Ni5PdB6 [Cm] by r2SCAN → Pd-site bond length averaged over the 4 nearest neighbours 2.143 Å